r²SCAN ΔSCF on r²SCAN+rVV10 geometries predicts that a surface Y atom (bonded to 3 O and 4 F; 1.2 Å below the surface's top heavy atom; one of 5 alike) of fluorinated bixbyite Y2O3(111) surface (9.3 F/nm²) (remark: its lab check passed, but had no case like this; one of several forms of this termination; less sure for a transition metal in a compound) has an Y 3d5/2 relative binding energy (substrate line set to zero) of 1.55 eV, an Y 3d5/2 BE shift from the substrate line (initial-state part only) of 1.32 eV and a screening component of the substrate-referenced yttrium 3d5/2 binding-energy shift of 0.23 eV.
PBEsol ΔSCF on r²SCAN+rVV10 geometries predicts that a Y atom (bonded to 15 C) of gaseous tris(ethylcyclopentadienyl)yttrium (Y(EtCp)3) (molecule in vacuo) (remark: its lab check passed, but lacked some of these elements; less sure for a transition metal in a compound) has a core-level Y 3d5/2 binding-energy shift (relative to Y bonded to 15 C in gaseous YCp3) of -0.37 eV.